HSE06 + spin-orbit coupling predicts that AlAsP (P fraction 0.1875)/Al0.5625Ga0.4375As0.8125P0.1875, coherently strained to (001)-oriented In0.125Ga0.875As has a conduction band offset of the second layer with respect to the first layer of 0.202 eV, a valence band offset of the first layer with respect to the second layer of -0.260 eV, a computed bandgap of the first layer of 1.88 eV and a computed bandgap of the second layer of 1.82 eV.

HSE06 + spin-orbit coupling gives In0.5625Ga0.4375As/In0.75Al0.25As on In0.625Al0.375As(001) a conduction band offset of the second layer with respect to the first layer of 0.209 eV, a valence band offset of the first layer with respect to the second layer of 0.117 eV, a computed bandgap of the first layer of 0.540 eV and a computed bandgap of the second layer of 0.866 eV.

a dielectric-dependent hybrid + spin-orbit coupling predicts that K0.5Na0.5SbO3/KNbO3, coherently strained to (001)-oriented SrTiO3 (remark: this method failed a lab check: barrier for electrons) has a conduction band offset of the second layer with respect to the first layer of 0.997 eV.

Experimentally, the interface of AlSb with InAs has a conduction band offset of 1.36 eV (in size, 298 K). Experimentally, the interface of InAs with AlSb has a valence band offset of 0.11 eV (AlSb's edge is the higher, 300 K). HSE06 + spin-orbit coupling predicts that InAs/AlSb, coherently strained to (001)-oriented InAs has a conduction band offset of the second layer with respect to the first layer of 1.35 eV, a valence band offset of the first layer with respect to the second layer of -0.231 eV, a computed bandgap of the first layer of 0.300 eV and a computed bandgap of the second layer of 1.42 eV.

HSE06 + spin-orbit coupling predicts that InAlAs (In fraction 0.4375)/Al0.75Ga0.25As0.6875Sb0.3125, coherently strained to (001)-oriented GaAs has a conduction band offset of the second layer with respect to the first layer of 0.00394 eV, a valence band offset of the first layer with respect to the second layer of -0.333 eV, a computed bandgap of the first layer of 1.67 eV and a computed bandgap of the second layer of 1.34 eV.

HSE06 + spin-orbit coupling gives InAs0.5625P0.3125Sb0.125/InAs, coherently strained to (001)-oriented InAs a conduction band offset of the second layer with respect to the first layer of -0.127 eV, a valence band offset of the first layer with respect to the second layer of 0.0631 eV, a computed bandgap of the first layer of 0.364 eV and a computed bandgap of the second layer of 0.300 eV.

HSE06 + spin-orbit coupling predicts that ZnSTe (Te fraction 0.375)/ZnSe, coherently strained to (001)-oriented GaAs has a conduction band offset of the second layer with respect to the first layer of -0.145 eV, a valence band offset of the first layer with respect to the second layer of 0.433 eV, a computed bandgap of the first layer of 2.03 eV and a computed bandgap of the second layer of 2.32 eV.

HSE06 + spin-orbit coupling gives Ge/Si0.96875Ge0.03125 on Si0.3125Ge0.6875(001) a conduction band offset of the second layer with respect to the first layer of -0.695 eV, a valence band offset of the first layer with respect to the second layer of 0.668 eV, a computed bandgap of the first layer of 0.699 eV and a computed bandgap of the second layer of 0.672 eV.

HSE06 + spin-orbit coupling gives GaP/Al0.5625Ga0.4375As0.3125P0.6875, coherently strained to (110)-oriented GaP a conduction band offset of the second layer with respect to the first layer of -0.381 eV, a valence band offset of the first layer with respect to the second layer of 0.0230 eV, a computed bandgap of the first layer of 2.22 eV and a computed bandgap of the second layer of 1.86 eV.

HSE06 + spin-orbit coupling gives AlPSb (Sb fraction 0.625)/GaPSb (Sb fraction 0.75), coherently strained to (001)-oriented GaSb a conduction band offset of the second layer with respect to the first layer of -0.223 eV, a valence band offset of the first layer with respect to the second layer of -0.499 eV, a computed bandgap of the first layer of 1.12 eV and a computed bandgap of the second layer of 0.399 eV.

HSE06 + spin-orbit coupling gives InGaSb (In fraction 0.8125)/InAlSb (In fraction 0.8125), coherently strained to (001)-oriented In0.8125Ga0.1875Sb a conduction band offset of the second layer with respect to the first layer of 0.256 eV, a valence band offset of the first layer with respect to the second layer of 0.0840 eV, a computed bandgap of the first layer of 0.0865 eV and a computed bandgap of the second layer of 0.427 eV.

In the lab, the interface of GaSb with InAs shows a conduction band offset of 0.92 eV (in size) and a valence band offset of 0.51 eV (GaSb's edge is the higher, broken-gap lineup; from measured gap break plus InAs gap). HSE06 + spin-orbit coupling predicts that GaSb/InAs, coherently strained to (110)-oriented GaSb has a conduction band offset of the second layer with respect to the first layer of -0.931 eV, a valence band offset of the first layer with respect to the second layer of 0.591 eV, a computed bandgap of the first layer of 0.593 eV and a computed bandgap of the second layer of 0.253 eV.

HSE06 + spin-orbit coupling predicts that InAsSb (Sb fraction 0.4375)/AlSb, coherently strained to (001)-oriented AlSb (remark: a layer has next to no gap) has a conduction band offset of the second layer with respect to the first layer of 1.25 eV, a valence band offset of the first layer with respect to the second layer of 0.251 eV, a computed bandgap of the first layer of 0.0378 eV and a computed bandgap of the second layer of 1.54 eV.

HSE06 + spin-orbit coupling predicts that In0.1875Al0.8125As0.0625P0.9375/In0.5625Al0.375Ga0.0625P, coherently strained to (001)-oriented In0.1875Al0.8125As0.0625P0.9375 has a conduction band offset of the second layer with respect to the first layer of 0.204 eV, a valence band offset of the first layer with respect to the second layer of -0.293 eV, a computed bandgap of the first layer of 2.16 eV and a computed bandgap of the second layer of 2.07 eV.

HSE06 + spin-orbit coupling predicts that In0.0625Al0.9375As0.625Sb0.375/InGaAs (In fraction 0.5), coherently strained to (001)-oriented InP has a conduction band offset of the second layer with respect to the first layer of -0.817 eV, a valence band offset of the first layer with respect to the second layer of -0.0842 eV, a computed bandgap of the first layer of 1.55 eV and a computed bandgap of the second layer of 0.652 eV.

HSE06 + spin-orbit coupling predicts that Al0.25Ga0.75Sb/Al0.5625Ga0.4375Sb on AlSb(110) has a conduction band offset of the second layer with respect to the first layer of 0.279 eV, a valence band offset of the first layer with respect to the second layer of 0.152 eV, a computed bandgap of the first layer of 0.758 eV and a computed bandgap of the second layer of 1.19 eV.